Computed values

Q: What does optB88-vdW//rev-vdW-DF2 give for the reaction CH2CH(O)CHCH* + O* → CH2CH(O)CHC* + OH* on the Ir(111) surface (remark: not checked against measurements)?
A: The reaction energy with each species adsorbed separately is -0.11 eV.

Q: What does transition-state theory on optB88-vdW//r2SCAN+rVV10 give for the reaction H2 → H* + H* on bare Ru(0001) (1.01 nm² cell, gas at 10 Pa) (remark: r2SCAN+rVV10 missed its lab check on barriers)?
A: The log10 kr (reverse reaction, kr in s⁻¹) at 250 °C is 8.0 and the log10 of the reactive sticking coefficient at 250 °C is 0.0.

Task: estimate the PBEsol ΔSCF on r2SCAN+rVV10 geometries result for a surface Hf atom (bonded to 6 O, and to O of the adsorbate; 1.6 Å below the adsorbate-free surface's top heavy atom) beside the adsorbed product of the step Ru(chd)(CO)3 → Ru(chd)(CO)2* + CO (chd = 1,3-cyclohexadiene) on hydroxylated (-111) surface of monoclinic HfO2 with 2.3 terminal and 2.3 bridging OH groups per nm² (surface concentration Γ = 0.76 nm⁻²) (remark: its lab check passed, but had no case like this; its calibration, in a metal, may not carry over; the product may have lower forms; less sure for a transition metal in a compound).
Answer: Hf 4f7/2 XPS binding energy referred to the vacuum level of the surface before adsorption and calibrated to a single measured peak 21.26 eV

Task: estimate the rev-vdW-DF2 result for the loss of one H atom from adsorbed CHCHCHCC to the Mo(111) surface, leaving CCHCHCC* and H* (remark: not checked against measurements).
Answer: reaction energy with each species adsorbed separately -0.03 eV

Q: What does a mean-field microkinetic model on rev-vdW-DF2 (worse than guessing on published processes) give for thermal ALD of Rh on Rh(111) from Rh(Me-amd)(CO)2, then HCOOH (doses: 10 Pa for 2 s then 100 Pa for 10 s, with 5 s purges, Me-amd: N,N'-dimethylacetamidinate) (remark: this model missed its lab check; the model has no sink for the precursor's carbon, so any that stays limits growth; unlimited, CVD-like growth from an endless supply of gas, with solid C favoured)?
A: The net Rh gain per ALD cycle at a substrate temperature of 300 °C is 2.1 atoms/nm² and the net Rh gain per ALD cycle at a substrate temperature of 400 °C is 28 atoms/nm².

Q: What does HSE give for Ge at the Al position in w-aluminium nitride (charge 0, spin 1/2, about Cs symmetry, nucleus: N with 3 Al at 1.86 to 1.90 Å and 1 Ge at 1.99 Å, 1.99 Å from the atom with the most spin, mean of 2 alike) (remark: this charge is never the stable one)?
A: The local p-channel spin population (PAW-sphere projection) is 0.088 electrons.

Task: estimate the ωB97M-V/C-PCM//B3LYP-D4 result for the aqueous cleavage of the Si-C bond of Si(CH2SiH3)(OH)2-CH2SiH3 (a cluster model of SiC or SiCO) by water (helped by H2PO4⁻) (3 further explicit waters, etchant at 1 mol/L, dissociative path) (remark: this method missed its lab check).
Answer: complexation free energy at 25 °C (reactant complex minus separated reactants) 5.3 kJ mol⁻¹, Gibbs energy of the first transition state relative to the separated reactants (Si-C breaks and 2 H transfers, 25 °C) 159.1 kJ/mol, G(intermediate) − G(separated reactants) at 25 °C (bond cleaved, no new bond in its place) 110.6 kJ mol⁻¹ and G_rel of the product complex (25 °C, reference: infinitely separated reactants) -81.0 kJ mol⁻¹

Q: What does HSE06+D3(BJ) give for an O vacancy near the interface of amorphous HfO2 on monolayer MoS2 (at a depth of 6.1 Å in amorphous HfO2 from interface 1, 3-fold coordinated by Hf) (remark: one site in one model)?
A: The net spin moment, q = +2 is 0.00 μB and the shortest Hf–Hf internuclear distance across the vacancy with defect charge q = +2 is 3.63 Å.

Task: estimate the ωB97X-D3(BJ) result for gaseous SeO2(OH)⁺ (singlet, cation of: hydroxodioxoselenium).
Answer: ZPE correction 0.564 eV, harmonic frequency of the softest vibrational mode 246 cm-1 and highest harmonic frequency 3617 cm-1

Task: estimate the GGA-PBEsol result for wurtzite Al0.67Sc0.33N doped with 16.7% La on the cation sites ((0001) layer biaxially strained by +2%, one quasi-random Al24Sc16La8N48 structure, one polar domain) (remark: not checked against measurements).
Answer: stiffness matrix element C11 194 GPa, stiffness matrix element C12 117 GPa, stiffness matrix element C13 110 GPa, stiffness matrix element C33 159 GPa and stiffness matrix element C44 78 GPa

Task: estimate the LAK on r2SCAN geometries result for In-substituted Si3Ge (P-4m2, 6.25% of Ge atoms replaced, dopant density 7.5×10²⁰ cm⁻³) (non-SOC calculation, ordered alloy host at its undoped r2SCAN lattice constants, periodic neutral impurity array) (remark: not checked against measurements).
Answer: valence band maximum relative to the Fermi level 0.247 eV and depth of the Fermi level below the CBM 1.065 eV

Q: What does RPBE//rev-vdW-DF2 give for SiH2Cl adsorbed on the Ni/Si-terminated (111) surface of NiSi at an acetylacetonate precoverage of 1.9 nm⁻² (1.54 nm² cell, acac: acetylacetonate) (remark: the same calculation in rev-vdW-DF2 missed its lab check on clean surfaces)?
A: The formation energy w.r.t. SiH4(g) + HCl(g) + H2(g) is -0.75 eV.

Task: estimate the r2SCAN ΔSCF on HSE06 geometries result for a Si atom (bonded to 3 O at 1.62 to 1.67 Å and 1 Si at 2.51 Å; 1.4 Å from the defect's centre; 2.4 Å into the amorphous SiO2 from the Si/SiO2 interface at the channel's upper face) at an O vacancy (charge 0; 2.2 Å into the amorphous SiO2 from the Si/SiO2 interface at the channel's upper face) in a stack of HfO2/SiO2/Si(001) (remark: atoms' shifts narrowly missed their lab check; one small model of the interface; the frozen core made Si's shifts 12% too large in test molecules; includes this model's interface dipole).
Answer: ΔEB(Si 2p) referenced to the mean EB inside the Si without the defect 3.22 eV

Task: estimate the r2SCAN+rVV10 result for Cr at the In position in indium monoantimonide-I.
Answer: Bader charge on Cr for defect charge state q = 0 0.78 e

Q: What does HISS give for a C dangling-bond trap with three Si back-bonds near the nitridated SiO2/4H-SiC interface on the polar faces (0.9 Å into the 4H-SiC from interface 2, the C face, (000-1), of 4H-SiC against nitrided SiO2, total charge 0, reaction: C• + H2 → C-H + H) (remark: one path at one site in one model; the same calculation in HSE06 missed its lab check)?
A: The EIS relative to neutral DB + H2(g) is 0.59 eV, the energy at the top of the minimum-energy path relative to the unreacted neutral dangling bond and isolated H2 is 0.85 eV, the final-state energy relative to the isolated neutral dangling bond and gas-phase H2 is 0.65 eV and the reaction energy ΔEr with non-interacting reactants and non-interacting products is 0.19 eV.

Q: What does TASK give for a Si dangling bond (backed by three Si) near the interface of SiO2 on Si(001) under 1.5% biaxial tension (0.9 Å into the Si from interface 2) (remark: one site in one model; the same calculation in HSE06 failed its lab check)?
A: The spacing of the (q/q−1) and (q+1/q) charge transition levels, U_eff = ε(q/q−1) − ε(q+1/q), at q = 0 is 1.20 eV.